| Compound | Symmetry | Functional | Remark | Result |
|---|---|---|---|---|
| Mg<sub>2</sub>ZrO<sub>4</sub> | Pbam | vdW-DF-cx | - | reciprocal of the direction-averaged inverse hole effective mass 0.914 m_0 |
| ordered GeS<sub>0.2</sub>Se<sub>0.4</sub>Te<sub>0.4</sub> | I4mm | rev-vdW-DF2 | - | reciprocal of the direction-averaged inverse hole effective mass 0.096 m_0 |
| BaCaPd2O6 | Amm2 | PBEsol | doubtful | reciprocal of the direction-averaged inverse hole effective mass 2.496 m_0 |
| ScAlPAs | P-4m2 | PBEsol | - | reciprocal of the direction-averaged inverse hole effective mass 0.832 m_0; elastic stiffness constant C<sub>11</sub> 105.1 GPa; elastic stiffness constant C<sub>12</sub> 36.78 GPa; elastic stiffness constant C<sub>13</sub> 59.11 GPa; elastic stiffness constant C<sub>33</sub> 106.4 GPa |
| Mg6NPSb2 | Fm-3m | r2SCAN+rVV10 | - | reciprocal of the direction-averaged inverse hole effective mass 0.209 m_0 |
| CsTlTe | P3m1 | AK13 | - | reciprocal of the direction-averaged inverse hole effective mass 1.776 m_0 |
| MgHgS2 | R-3m | r2SCAN | - | reciprocal of the direction-averaged inverse hole effective mass 1.048 m_0 |
| CsRbZnSe | F-43m | r2SCAN+D3(BJ)-ATM | - | reciprocal of the direction-averaged inverse hole effective mass 0.966 m_0 |